crystal, space group, system, theory, remark, smallest-magnitude principal value of the ⁹¹Zr hyperfine tensor [MHz], ⁹¹Zr hyperfine interaction tensor eigenvalue of second-largest magnitude [MHz], ⁹¹Zr hyperfine interaction tensor eigenvalue of greatest magnitude [MHz]
ordered Hf0.5Zr0.5O2, No. 7, "Mg_{Hf}-Si_{Hf} associate, polar orthorhombic phase, Hf and Zr in alternate (001) planes, charge -1, spin 1/2, about C1 symmetry, nucleus: Zr with 7 O at 2.10 to 2.22 Å, 2.15 Å from the atom with the most spin", HSE06 hybrid DFT, this charge is never the stable one; the isotropic part is numerically unsure by about 3 MHz; the isotropic part lacks core polarization, 7.97, 9.05, 10.1